According to HSE06, Ra4Hf3TiO12 in No. 123 (carriers: holes) has a smallest principal hole effective mass in HSE06 without spin-orbit coupling of 2.65 m0, a maximum directional hole effective mass (HSE06, without spin–orbit coupling) of 11.4 m0, an assured HSE06 hole DOS effective mass without spin-orbit coupling of 2.23 m0, a N_v*K* for holes (HSE06 without SOC) of 3.7, an assured valence-band Fermi surface complexity factor N_v*K* from HSE06 without spin–orbit interaction of 1.9 and a smallest direct gap between the top valence band and the next lower band near the valence band maximum (HSE06, no spin-orbit coupling) of 0.00 eV.
According to HSE06, InSbTe3 in R3m (carriers: holes) has a smallest principal hole effective mass in HSE06 without spin-orbit coupling of 0.38 m0, a maximum directional hole effective mass (HSE06, without spin–orbit coupling) of 0.41 m0, an assured HSE06 hole DOS effective mass without spin-orbit coupling of 1.27 m0, a N_v*K* for holes (HSE06 without SOC) of 5.9, an assured valence-band Fermi surface complexity factor N_v*K* from HSE06 without spin–orbit interaction of 5.9 and a smallest direct gap between the top valence band and the next lower band near the valence band maximum (HSE06, no spin-orbit coupling) of 0.66 eV.
According to HSE06, Na6Ge2S7 in C2/c (carriers: holes) has a smallest principal hole effective mass in HSE06 without spin-orbit coupling of 3.25 m0, a maximum directional hole effective mass (HSE06, without spin–orbit coupling) of 12.53 m0, an assured HSE06 hole DOS effective mass without spin-orbit coupling of 4.80 m0, a N_v*K* for holes (HSE06 without SOC) of 1.9, an assured valence-band Fermi surface complexity factor N_v*K* from HSE06 without spin–orbit interaction of 1.5 and a smallest direct gap between the top valence band and the next lower band near the valence band maximum (HSE06, no spin-orbit coupling) of 0.00 eV.